First-principles data

Formula	Symmetry	System	Theory	Remark	Result
InGaZnO4	P2/m	Se on O's site, Ga and Zn ordered in rows, charge +2, on the O site with 2 Ga at 1.90 Å and 2 Zn at 1.99 to 2.34 Å, atom: O with 1 Se at 1.84 Å and 2 In at 2.16 to 2.48 Å, 1.8 Å from the defect	HSE06 ΔSCF on r2SCAN geometries	such values missed their lab check	O 1s binding energy shift with respect to the corresponding site in the pristine bulk 1.92 eV; ΔEB(O 1s) relative to the perfect-crystal O site average 1.69 eV
TaN	Fm-3m, cubic	under uniaxial tension along [111], all other stress components relaxed	r²SCAN	in r2SCAN the structure is unstable, or nearly so, even before it's strained	lateral strain in the [1-10] direction at 15% elongation -5.6 %; lateral strain in the [1-10] direction at 17.5% elongation -6.2 %; lateral strain in the [1-10] direction at 20% elongation -6.7 %; lateral strain in the [1-10] direction at 22.5% elongation -7.1 %; lateral strain in the [1-10] direction at 25% elongation -7.4 %; lateral strain in the [1-10] direction at 27.5% elongation -7.6 %